Calculations on the carbon-fluorine pair (CO–FO) in ordered Hf$_{0.5}$Zr$_{0.5}$O$_{2}$ (Pc) (alloy with ordered site occupancies, energetically preferred defect structure taken separately for each charge) with r2SCAN meta-GGA (remark: not checked against measurements) yield a relaxation volume for q = -1, E$_{F}$ at the VBM of 7.1 Å^3, a charge-state -1 relaxation volume, Fermi level pinned to the conduction band edge of 5.0 Å^3, a ∂E^f/∂ε$_{biax}$, (001) plane, tensile ε > 0, q = -1, E$_{F}$ = VBM of -96 meV/% and a formation energy change per unit tensile strain under [100] uniaxial stress, q = -1, E$_{F}$ at the valence band maximum of 9 meV/%. Calculations on Zr on Ni's site in B2 NiAl (Pm-3m) with RPBE (remark: not checked against measurements) yield a V$_{rel}$ of 17.5 Å^3, a dE_f/dε for biaxial strain in the (001) plane, tension positive of -112 meV/% and a dE_f/dε (uniaxial stress ∥ [100], tensile ε > 0) of -34 meV/%.